Crystal, Theory, Nuclear-spin quantum memories per color center, Effective transverse relaxation time T2* [µs], Spin-echo decoherence time T2 [ms]
"NV⁻ center in 3C-SiC with 2.2% ¹³C and 1% ²⁹Si under (+1.5, −0.5, 0)% strain", "PBE (216 sites) and PyCCE", 0.397, 1.61, 1.68